| Formula | Case | Functional | Remark | Acidity constant pK_a at 25 °C |
|---|---|---|---|---|
| dissociation of [Ge(OH)₃(H₂O)₂]⁺ into [Ge(OH)₄], H₂O and H⁺ in water | - | PBE0-D3(BJ)/SMD//B3LYP-D4 with no outer waters and a literature proton hydration energy | the same calculation in ωB97M-V/SMD missed its lab check; the method's mean absolute error on like measurements is 4.1 log units | -9.2 |
| proton dissociation step [Pt(NH₃)₂(H₂O)₂]^2+ <=> [Pt(NH₃)₂(OH)(H₂O)]^+ + H^+ in water | - | ωB97M-V/C-PCM//B3LYP-D4 with no outer waters and a literature proton hydration energy | the same calculation in ωB97M-V/SMD missed its lab check | -0.9 |
| the aqueous equilibrium [Y(H2O)8]³⁺ ⇌ [Y(OH)(H2O)7]²⁺ + H⁺ | - | ωB97M-V/C-PCM//B3LYP-D4 with no outer waters and a literature proton hydration energy | the same calculation in ωB97M-V/SMD missed its lab check | 2.5 |
| aqueous deprotonation reaction [Fe(C₂O₄)(H₂O)₄]⁺ → [Fe(C₂O₄)(OH)(H₂O)₃] + H⁺ | ligand, in any protonation state: oxalate | ωB97M-V/C-PCM//B3LYP-D4 with no outer waters and a literature proton hydration energy | the same calculation in ωB97M-V/SMD missed its lab check | -5.5 |